Simulation summary

Compound & Symmetry & Case & Functional & Result \\
\hline
Mo$_3$GeSi$_5$ & I4mm & biaxially strained by -1% in the (110) plane & r2SCAN & ε$_⊥$ (normal to the (110) plane) 0.337 % \\
Nb$_3$Cr$_5$ intermetallic & Im$\bar{3}$m & - & PET-OMat-S (machine-learned potential) & polycrystalline longitudinal elastic wave velocity v$_l$ 5.985 km s⁻¹; S-wave velocity of the polycrystalline material 2.877 km s⁻¹; Debye temperature (elastic) 398.0 K \\